Simulation summary

ωB97M-V//ωB97X-D3(BJ) run on gas-phase dissociative electron attachment e⁻ + IrMeCl2 → IrCl2 + CH3⁻ (remark: not checked against measurements) finished: thermodynamic energy threshold E_thr at 0 K = 2.19 eV
r2SCAN on HSE06 geometries run on α-quartz SiO₂ (P3₂21, No. 154), Mg_Si–V_O, charge +1, spin 1/2, about C1 symmetry, nucleus: O with 1 Si at 1.57 Å and 1 Mg at 1.80 Å, 3.14 Å from the atom with the most spin (remark: HSE06, which gave the structure, may spread the hole too far; in a test radical the isotropic part was over 25% off the all-electron value) finished: ¹⁷O isotropic hyperfine coupling constant = -7.13 MHz, A_dip(¹⁷O) (A∥ = A_iso + 2A_dip) = -11.8 MHz